Computed values

Task: estimate the ωB97M-V//ωB97X-D3(BJ) result for gaseous GaH2Cl (name: chlorodihydridogallium).
Answer: vertical ionization potential 11.00 eV

Task: estimate the ωB97M-V//ωB97X-D3(BJ) result for gaseous YCl (name: yttrium monochloride) (remark: not checked against measurements).
Answer: vertical ionization potential 6.63 eV, adiabatic IE 6.60 eV, vertical electron affinity EA_v 0.37 eV, adiabatic electron affinity 0.51 eV and VDE of the anion 0.61 eV